Calculated properties

The reaction Si-O + HF → Si-F + H-O of one molecule with one Si-O bond in carbon-doped oxide (SiCOH) with two CH3 for every three Si (amorphous Si27C18O45H54 model) (at one 1.64 Å bond picked for a low product, with the attacked Si bonded to 3 O and 1 C, and the leaving O to 2 Si at an angle of 134° to the bond, in the product) was studied in r2SCAN+rVV10 (remark: the glass is a bond-switching model), where its Bader charge of the attacked Si equals 3.15 e, its Bader charge of the leaving O equals -1.47 e, its Bader charge of the molecule's F equals -0.87 e and its Bader charge of the transferred H equals 0.66 e.
The reaction Si-H + HF → Si-F + H2 of one molecule with one Si-H bond in amorphous SiC:H dielectric whose H atomic fraction is 42% (represented by Si40C44H60) (at one 1.48 Å bond picked as typical, with the attacked Si bonded to 1 H and 3 C, and the leaving H to 1 Si, in the product) was studied in r2SCAN+rVV10 (remark: the glass is a bond-switching model), where its Bader charge of the attacked Si equals 2.90 e and its Bader charge of the molecule's F equals -0.88 e.
Within r2SCAN+rVV10, the reaction Si-O + NH3 → Si-NH2 + H-O of one molecule with one Si-O bond in vitreous Si2N2O (at one 1.67 Å bond picked for a low product, with the attacked Si bonded to 2 O and 2 N, and the leaving O to 2 Si at an angle of 89° to the bond, with the molecule beside it, before it reacts) (remark: a learned potential made the glass) is found to have a Bader charge of the attacked Si of 3.16 e, a Bader charge of the leaving O of -1.63 e, a Bader charge of the molecule's N of -1.45 e and a Bader charge of the transferred H of 0.47 e.
Within r2SCAN+rVV10, the reaction Si-O + HCl → Si-Cl + H-O of one molecule with one Si-O bond in amorphous SiO2 with one OH group to six Si (modelled as Si36O75H6) (at one 1.61 Å bond picked for a low transition state, with the attacked Si bonded to 4 O, and the leaving O to 2 Si at an angle of 140° to the bond, before the molecule comes) (remark: the glass is a bond-switching model) is found to have a Bader charge of the attacked Si of 3.26 e and a Bader charge of the leaving O of -1.62 e.
The reaction Si-C + HCl → Si-Cl + H-C of one molecule with one Si-C bond in amorphous SiCN:H dielectric whose H atomic fraction is 39% (represented by Si36N22C28H54) (transition-state structure for one Si–C bond (initially 1.92 Å) chosen for its low-lying TS, where the attacked Si has 2 N and 2 C neighbors and the leaving C has 1 H and 3 Si, at 93°, 102° and 146° to the bond) was studied in r2SCAN+rVV10 (remark: the glass is a bond-switching model; the highest of 2 saddles), where its Bader charge of the attacked Si equals 2.78 e, its Bader charge of the leaving C equals -1.68 e, its Bader charge of the molecule's Cl equals -0.74 e and its Bader charge of the transferred H equals 0.18 e.
The reaction Si-O + NH3 → Si-NH2 + H-O of one molecule with one Si-O bond in vitreous Al2SiO5 (at one 1.6 Å bond picked for a low product, with the attacked Si bonded to 4 O, and the leaving O to 1 Si and 1 Al at an angle of 156° to the bond, at the transition state) was studied in r2SCAN+rVV10 (remark: a learned potential made the glass; other bonds change too; the highest of 3 saddles; a higher saddle may lie on the way), where its Bader charge of the attacked Si equals 3.22 e, its Bader charge of the leaving O equals -1.65 e, its Bader charge of the molecule's N equals -1.54 e and its Bader charge of the transferred H equals 0.53 e.
The reaction Si-O + HF → Si-F + H-O of one molecule with one Si-O bond in non-crystalline SiOₓ of composition x = 1.5 (Si44O66 cell) (at one 1.65 Å bond picked for a low transition state, with the attacked Si bonded to 3 O and 1 Si, and the leaving O to 2 Si at an angle of 136° to the bond, at the transition state) was studied in r2SCAN+rVV10 (remark: the glass is a bond-switching model; the highest of 2 saddles), where its Bader charge of the attacked Si equals 2.20 e, its Bader charge of the leaving O equals -1.55 e, its Bader charge of the molecule's F equals -0.82 e and its Bader charge of the transferred H equals 0.69 e.
Within r2SCAN+rVV10, the reaction Si-O + CH3OH → Si-OCH3 + H-O of one molecule with one Si-O bond in vitreous SiO2 (initial state with the molecule next to one representative site: d(Si–O) = 1.61 Å, ∠Si–O–Si = 158°, attacked Si neighbors 4 O, leaving O neighbors 2 Si) (remark: a learned potential made the glass) is found to have a Bader charge of the attacked Si of 3.27 e, a Bader charge of the leaving O of -1.64 e, a Bader charge of the molecule's O of -1.19 e and a Bader charge of the transferred H of 0.63 e.
Within r2SCAN+rVV10, the reaction Si-N + H2 → Si-H + H-N of one molecule with one Si-N bond in amorphous SiBCN with 8% H (modelled as Si28B24N54C8H10) (at one 1.86 Å bond picked for a low transition state, with the attacked Si bonded to 3 N and 1 C, and the leaving N to 3 Si at angles of 107° and 119° to the bond, at the transition state) (remark: the glass is a bond-switching model) is found to have a Bader charge of the attacked Si of 2.87 e, a Bader charge of the leaving N of -2.10 e, a Bader charge of the molecule's attacking H of -0.49 e and a Bader charge of the transferred H of 0.35 e.
The reaction Si-N + HF → Si-F + H-N of one molecule with one Si-N bond in hydrogenated amorphous silicon nitride (a-SiN:H, 20 at.% H, Si44N62H26 supercell) (at the TS geometry, for one 1.8 Å bond chosen as representative, with 4 N around the Si under attack and 3 Si around the leaving N, at 113° and 140° to the bond) was studied in r2SCAN+rVV10 (remark: the glass is a bond-switching model; the attacked bond doesn't fully break; a higher saddle may lie on the way), where its Bader charge of the attacked Si equals 3.07 e, its Bader charge of the leaving N equals -2.12 e, its Bader charge of the molecule's F equals -0.82 e and its Bader charge of the transferred H equals 0.55 e.
Within r2SCAN+rVV10, the reaction Si-C + H2 → Si-H + H-C of one molecule with one Si-C bond in amorphous SiOCN (hydrogen content 11 at.%, cell composition Si40O40N18C10H14) (at one 1.98 Å bond picked for a low transition state, with the attacked Si bonded to 2 O, 1 N and 1 C, and the leaving C to 2 H and 2 Si at angles of 97°, 109° and 140° to the bond, before the molecule comes) (remark: the glass is a bond-switching model) is found to have a Bader charge of the attacked Si of 3.04 e and a Bader charge of the leaving C of -1.33 e.
The reaction Si-O + H2O → Si-OH + H-O of one molecule with one Si-O bond in vitreous Zn2SiO4 (at one 1.66 Å bond picked as typical, with the attacked Si bonded to 4 O, and the leaving O to 2 Si and 1 Zn at angles of 120° and 121° to the bond, before the molecule comes) was studied in r2SCAN+rVV10 (remark: a learned potential made the glass), where its Bader charge of the attacked Si equals 3.23 e and its Bader charge of the leaving O equals -1.62 e.